Simulation summary

Q: What does DFT-PBEsol give for monoclinic CoLa2Si2 (C2/m, monoclinic)?
A: The mean atomic volume is 21 Å³/atom.

Q: What does PET-MAD-S 1.6 (machine-learned potential) give for orthorhombic AlAsGaN (Pmn2_1, orthorhombic)?
A: The mean atomic volume is 16 Å³/atom.